Computed values

With transition-state theory on rev-vdW-DF2//r2SCAN+rVV10, we obtain for the reaction MoCl5 → MoCl4* + Cl* at a full inhibitor layer of butylphosphonic acid (bound by BuPO3H2 → PC4H10O3* + ½ H2; 5.7 per nm²), less one molecule per cell, on clean (0001) facet of Ru (1.57 nm² cell, gas at 10 Pa) (remark: not checked against measurements; each molecule is taken to wait as the bound ion; from a constrained structure, not a true saddle; includes a rearrangement of the surface; other bonds change too; the adsorbed precursor is ionized, so this holds only at about one per cell; the inhibitors move aside, over an unknown barrier; the reference layer relaxed to a lower form; the top may be a constrained point on the way into the layer; with estimated vibrations) a log10 of the rate constant from the adsorbed state in s⁻¹ at 400 °C of -6.0.

With transition-state theory on HSE06-D3(BJ)//r2SCAN+rVV10, we obtain for the reaction O-H* + Hf(NMe2)4 → O-Hf(NMe2)3* + HNMe2 (Hf(NMe2)4 = tetrakis(dimethylamido)hafnium) at a full inhibitor layer of trimethoxy(propyl)silane (bound by Si(nPr)(OMe)3 + H* → SiC5H13O2* + CH4O; 1.6 per nm²) on amorphous Ta2O5 with 4.7 OH per nm² (1.27 nm² cell, gas at 10 Pa) (remark: not checked against measurements; one patch of a glass that a learned potential made; other bonds change too; the slab has a lower form; with estimated vibrations) a log10 of the rate constant from the adsorbed state in s⁻¹ at 250 °C of 11.5, a lg(k_rev/s⁻¹), T = 250 °C of 7.4 and a base-10 logarithm of the reactive sticking coefficient, 250 °C of -0.1.

Calculations on the reaction [C2H3O2]* + HfCp2Me2 → Me* + [C2H3O2]Hf(C5H5)2Me* (HfCp2Me2 = bis(cyclopentadienyl)dimethylhafnium) at a full inhibitor layer of acetic acid (bound by AcOH + OH* → C2H3O2* + H2O; 6.7 per nm²), less one molecule per cell, on a-HfO2 with an OH site density of 6.7 sites/nm² (1.19 nm² cell, gas at 10 Pa) with transition-state theory on rev-vdW-DF2//r2SCAN+rVV10 (remark: not checked against measurements; an unconfirmed saddle; one patch of a glass that a learned potential made; with estimated vibrations) yield a log10 of the rate constant from the adsorbed state in s⁻¹ at 250 °C of -3.9.

Calculations on the reaction O-[C3H9Si]* + HfCl4 → O-HfCl3* + [C3H9Si]Cl at a full inhibitor layer of (dimethylamino)trimethylsilane (bound by SiMe3(NMe2) + H* → SiC3H9* + C2H7N; 2.7 per nm²) on a-Al2O3 with an OH site density of 7.2 sites/nm² (1.11 nm² cell, gas at 10 Pa) with transition-state theory on rev-vdW-DF2//r2SCAN+rVV10 (remark: not checked against measurements; one patch of a glass that a learned potential made; the slab has a lower form; with estimated vibrations) yield a log10 of the rate constant from the adsorbed state in s⁻¹ at 250 °C of 2.0.

Calculations on the reaction GeH4 → GeH3* + H* (with the H going to the surface's O, opening one of the surface's Si-O bonds) on a-SiO2 with an OH site density of 4.1 sites/nm² (1.45 nm² cell, gas at 10 Pa) with transition-state theory on optB88-vdW//r2SCAN+rVV10 (remark: r2SCAN+rVV10 missed its lab check on sticking probabilities; one patch of a glass that a learned potential made; the reference surface relaxed to a lower form; the slab has a lower form; with estimated vibrations) yield a log10 of the rate constant from the adsorbed state in s⁻¹ at 250 °C of -11.5.

Calculations on the reaction SiH3(NiPr2) → SiH3* + NiPr2* (SiH3(NiPr2) = (diisopropylamino)silane) at a full inhibitor layer of aniline (bound by aniline → C6H6N* + ½ H2; 2.6 per nm²) on clean (110) facet of Mo (1.54 nm² cell, gas at 10 Pa) with transition-state theory on optB88-vdW//r2SCAN+rVV10 (remark: not checked against measurements; from a constrained structure, not a true saddle; the inhibitors move aside, over an unknown barrier; with estimated vibrations) yield a log10 of the rate constant from the adsorbed state in s⁻¹ at 250 °C of -35.9.

Calculations on the reaction Si-H* + SiHCl3 → Si-SiHCl2* + HCl on Si(110), with one H on each top Si atom (1.25 nm² cell, gas at 10 Pa) with transition-state theory on optB88-vdW//r2SCAN+rVV10 (remark: r2SCAN+rVV10 missed its lab check on sticking probabilities; with estimated vibrations) yield a log10 of the rate constant from the adsorbed state in s⁻¹ at 250 °C of -11.7.

Calculations on the reaction [C4H8O]* + Mo(CO)6 → [C4H8O]Mo(CO)5* + CO at a full inhibitor layer of butanal (bound by butanal → C4H8O*; 0.9 per nm²) on amorphous Si3N4 with surface densities of 4.3 NH2 and 4.3 NH per nm² (1.16 nm² cell, gas at 10 Pa) with transition-state theory on HSE06-D3(BJ)//r2SCAN+rVV10 (remark: not checked against measurements; a higher saddle may lie on the way; from a constrained structure, not a true saddle; its edge-sharing tetrahedra may be unusually reactive; one patch of a glass that a learned potential made; the slab has a lower form; with estimated vibrations) yield a log10 of the rate constant from the adsorbed state in s⁻¹ at 250 °C of -13.3.

Calculations on the reaction MoCl5 → MoCl4* + Cl* at a full inhibitor layer of acetylacetone (enol) (bound by Hacac + OH* → C5H7O2* + H2O; 2.0 per nm²) on amorphous TiO2 with 4.1 OH per nm² (1.46 nm² cell, gas at 10 Pa) with transition-state theory on rev-vdW-DF2//r2SCAN+rVV10 (remark: not checked against measurements; from a constrained structure, not a true saddle; one patch of a glass that a learned potential made; the top may be a constrained point on the way into the layer; with estimated vibrations) yield a log10 of the rate constant from the adsorbed state in s⁻¹ at 400 °C of 11.5.

With transition-state theory on rev-vdW-DF2//r2SCAN+rVV10, we obtain for the reaction [C4H9S]* + Ru(EtCp)2 → EtCp* + [C4H9S]Ru(EtCp) (Ru(EtCp)2 = bis(ethylcyclopentadienyl)ruthenium) at a full inhibitor layer of butanethiol (bound by BuSH → C4H9S* + ½ H2; 6.1 per nm²) on bare Cu(111) (1.48 nm² cell, gas at 10 Pa) (remark: not checked against measurements; a surface atom is drawn up, over an unknown barrier; an inhibitor lifts off the surface, over an unknown barrier; from a constrained structure, not a true saddle; includes a rearrangement of the surface; the top may be a constrained point on the way into the layer; with estimated vibrations) a log10 of the rate constant from the adsorbed state in s⁻¹ at 250 °C of -23.5.

With transition-state theory on rev-vdW-DF2//r2SCAN+rVV10, we obtain for the reaction Ru(tmm)(CO)3 → Ru(tmm)(CO)2* + CO* (Ru(tmm)(CO)3 = tricarbonyl(trimethylenemethane)ruthenium) on clean (111) facet of Ir (1.02 nm² cell, gas at 10 Pa) (remark: this method missed its lab check on sticking probabilities; the adsorbed molecule has a nearly broken bond) a log10 of the rate constant from the adsorbed state in s⁻¹ at 250 °C of 6.9.

Calculations on the reaction SiH3(NiPr2) → SiH2(NiPr2)* + H* (SiH3(NiPr2) = (diisopropylamino)silane) at a full inhibitor layer of aniline (bound by aniline → C6H6N* + ½ H2; 2.0 per nm²) on clean (110) facet of W (1.48 nm² cell, gas at 10 Pa) with transition-state theory on rev-vdW-DF2//r2SCAN+rVV10 (remark: not checked against measurements; with estimated vibrations) yield a log10 of the rate constant from the adsorbed state in s⁻¹ at 250 °C of 12.7.

Calculations on the reaction O-H* + Ru(EtCp)2 → O-Ru(EtCp)* + EtCpH (Ru(EtCp)2 = bis(ethylcyclopentadienyl)ruthenium) at a full inhibitor layer of aniline (bound by aniline + OH* → C6H6N* + H2O; 3.6 per nm²) on native cobalt oxide, modelled as wurtzite CoO(0001) with 5.7 bridging OH/nm² (1.40 nm² cell, gas at 10 Pa) with transition-state theory on rev-vdW-DF2//r2SCAN+rVV10 (remark: not checked against measurements; a higher saddle may lie on the way; an unconfirmed saddle; other bonds change too; this method nearly closes the oxide's gap; with estimated vibrations) yield a log10 of the rate constant from the adsorbed state in s⁻¹ at 250 °C of -14.8.

With transition-state theory on optB88-vdW//r2SCAN+rVV10, we obtain for the reaction RuCp2 → C10H9Ru* + H* (by C-H scission, with the H going to the surface's N; RuCp2 = bis(cyclopentadienyl)ruthenium) on bare TiN(100) surface (1.16 nm² cell, gas at 10 Pa) (remark: r2SCAN+rVV10 missed its lab check on sticking probabilities; with estimated vibrations) a log10 of the rate constant from the adsorbed state in s⁻¹ at 250 °C of 3.7.

With transition-state theory on optB88-vdW//r2SCAN+rVV10, we obtain for the reaction C6H11* + H2 → C6H12 + H* at a full inhibitor layer of 3-hexyne (bound by hexyne + H* → C6H11*; 2.8 per nm²) on Cu2O(100) model of the Cu native oxide, with 5.6 bridging OH sites per nm² (1.43 nm² cell, gas at 10 Pa) (remark: r2SCAN+rVV10 missed its lab check on layers' densities and losses; a spin crossing wasn't calculated; with estimated vibrations) a log10 of the rate constant from the adsorbed state in s⁻¹ at 250 °C of -7.6.